Simulation summary

Crystal; Functional; Remark; Result
amorphous Co₅₂Fe₃₃B₁₅; r2SCAN; a learned potential made the glass; "density 8.067 g/cm³; mean coordination 12.335; mean bond length 2.464 Å; formation energy 0.025 eV/atom"
amorphous 83SiO₂-17BaO (mol%); r2SCAN+rVV10; a learned potential made the glass; density 2.93 g/cm³
amorphous 36.2Al₂O₃-29SiO₂-26.1HfO₂-8.7La₂O₃ (mol%); r2SCAN+rVV10; a learned potential made the glass; "density 4.871 g/cm³; Young's modulus 122.121 GPa; mean coordination of the cations 5.126; mean bond length 1.973 Å; formation energy -3.346 eV/atom"
amorphous Fe71B19W10; r2SCAN; a learned potential made the glass; "density 9.035 g/cm³; mean coordination 12.31; mean bond length 2.503 Å; formation energy 0.102 eV/atom"